Compound, System, Functional, Remark, Result
α-quartz SiO2(0001) with 9.7 geminal silanols per nm², "etch step (*O)2SiF2 + CHF3(g) → (*O)SiF3 + *OCHF2 (CHF3 breaking the Si-O back bond), 1.44 nm² cell", HSE06-D3(BJ)//r2SCAN+rVV10 with a ωB97M-V cluster correction, r2SCAN+rVV10 missed its lab check on barriers, activation barrier (from the adsorbed state) 3.12 eV; transition-state energy (relative to the separated reactants) 2.82 eV; reverse barrier 1.23 eV
Si(110) covered by a monolayer of hydrogen (one atom bound to each uppermost Si), "reaction B2H6 → B2H5* + H* (opening one of the surface's Si-Si bonds), 1.25 nm² surface unit cell", optB88-vdW//r2SCAN+rVV10, r2SCAN+rVV10 missed its lab check on barriers, activation barrier (from the adsorbed state) 2.76 eV; transition-state energy (relative to the separated reactants) 2.49 eV
"2×1-reconstructed Si₀.₅Ge₀.₅(100) surface, one Cl per dimer atom", "etch step (*Ge)(*Si)SiCl2 → the surface without it + SiCl2(g) (SiCl2 leaving; once the site has reacted with 1 HCl), surface unit cell of 1.22 nm²", r2SCAN+rVV10, this method missed its lab check on barriers; a lower path may exist; includes the strain of a crowded layer; one random arrangement of the alloy; the saddle may be that of another motion, "activation barrier 2.16 eV; overall barrier (largest rise from any state to a later one, desorption included) 2.89 eV"